Simulation summary

non-crystalline InGaZnO4, Ga atom (bonded to 4 O; 3.88 Å from the defect) at an O vacancy holding one H (charge +1; as H on metal; the missing O was bonded to 2 Ga and 1 Zn; nearest metals Ga at 1.8 Å, Zn at 2.0 Å, Ga at 2.8 Å, Zn at 3.2 Å and In at 3.3 Å)
functional: r2SCAN meta-GGA
remark: not checked against measurements; a learned potential made the glass; without the cell's charged background, about 0.2 eV higher per unit of positive charge; with the core hole its sign may differ
Ga 1s binding energy shift in the initial-state approximation, relative to the Ga mean in the pristine film: 0.46 eV
initial-state Ga 1s core-level shift (CLS) from the same atom's binding energy in the pristine structure: 0.08 eV